Calculated properties

r²SCAN predicts that the (001) surface of Ni8Sn2Sb (Immm) (10.9 Å film) has a γ_surf of 1.96 J/m^2.

HSE06 predicts that a (110)-oriented TiIrCuAl surface (F-43m, no. 216) (film thickness 4.3 Å) (remark: doubtful: it includes the strain energy of another functional's geometry) has a γ_surf of 1.95 J/m^2.

LDA gives a (100)-oriented YNiGe2 surface (Cmcm, no. 63) (film thickness 6.1 Å) (remark: doubtful: it includes the strain energy of another functional's geometry) a γ_surf of 1.63 J/m^2.

PET-OMat-S (machine-learned potential) gives a (110)-oriented Sr4Ag surface (Fdd2, no. 43) (film thickness 10.4 Å) a γ_surf of 0.29 J/m^2.

BEEF-vdW gives a (001)-oriented Ti3MoC3 surface (Cmcm, no. 63) (film thickness 6.4 Å) (remark: doubtful: it includes the strain energy of another functional's geometry) a γ_surf of 1.81 J/m^2.

r²SCAN predicts that the (001) surface of CrCo4 (I4/m) (6.9 Å film) (remark: doubtful: the cells may be in different spin or electronic states, so their differences needn't come from the stated change) has a γ_surf of 2.56 J/m^2.

PBEsol predicts that a (110)-oriented AgSnSb surface (F-43m, no. 216) (film thickness 7.1 Å) has a γ_surf of 0.53 J/m^2.

MACE-MPA-0 (machine-learned potential) predicts that a (11-20)-oriented Ca2AuO2Br surface (R-3m, no. 166) (film thickness 3.8 Å) has a γ_surf of 0.62 J/m^2.

r²SCAN gives a (010)-oriented Zr2ZnSi surface (Amm2, no. 38) (film thickness 3.8 Å) a γ_surf of 2.11 J/m^2.

r²SCAN gives a (100)-oriented CoVO4 surface (C2/m, no. 12) (film thickness 5.5 Å) a γ_surf of 0.79 J/m^2.

r2SCAN+SOC predicts that a (100)-oriented Ti2TaW2Mo4 surface (C2/m, no. 12) (film thickness 6.4 Å) has a γ_surf of 3.22 J/m^2.

MACE-MPA-0 (machine-learned potential) predicts that a (010)-oriented Ca2AgCu2 surface (C2/c, no. 15) (film thickness 11.1 Å) has a γ_surf of 0.67 J/m^2.